DFT results

crystal & system & theory & remark & log₁₀ D_eff (cm² s⁻¹) at 100 °C, accounting for trapping in charge state 0, with the Fermi level at the conduction-band minimum & log₁₀ D_eff (cm² s⁻¹) at 200 °C, accounting for trapping in charge state 0, with the Fermi level at the conduction-band minimum & log₁₀ D_eff (cm² s⁻¹) at 300 °C, accounting for trapping in charge state 0, with the Fermi level at the conduction-band minimum & log₁₀ D_eff (cm² s⁻¹) at 400 °C, accounting for trapping in charge state 0, with the Fermi level at the conduction-band minimum \\
\hline
vacant O site in amorphous InGaZnO4 & 168-atom supercell, sample 6 & HSE06 + transition-state theory with r2SCAN prefactors & a learned potential made the glass; not checked against measurements & -19.7 & -15.8 & -13.3 & -11.6 \\